Calculations on CoRuNi₂Cu₈ (#139) with GGA-PBEsol yield a bulk modulus of 194 GPa.